Simulation summary

With GLLB-SC, we obtain for arsenopyrite-type RuSbS (+1.5% uniaxial strain along [010]) a CBM effective mass of 1.55 m_0.
Calculations on rock-salt PbSe (Fm-3m, No. 225) (+1.6% biaxial strain in the (001) plane, other dimensions held) with r²SCAN yield a CBM effective mass of 0.16 m_0. In the lab, unstrained PbSe (Fm-3m) shows an electron mass of 0.07 m_e (300 K).
With TPSS, we obtain for ScPS4 (I-4, No. 82) a CBM effective mass of 1.45 m_0.
With PBE, we obtain for Na7LiB4O10 (P1, No. 1) a CBM effective mass of 0.54 m_0.
With PBEsol, we obtain for AgTaO3 (R-3c, No. 167) (+3% uniaxial strain along [1-100]) (remark: doubtful) a CBM effective mass of 0.45 m_0.
Calculations on alpha-quartz GeO2 (P3_221, No. 154) with PBEsol yield a CBM effective mass of 0.40 m_0.
With r²SCAN, we obtain for VNbO5 (Pm, No. 6) (+1.6% biaxial strain in the (001) plane) (remark: doubtful) a CBM effective mass of 1.16 m_0.
With PBEsol, we obtain for BaCl2 (Pnma, No. 62) (-2.25% biaxial strain in the (100) plane, other dimensions held) a CBM effective mass of 0.66 m_0.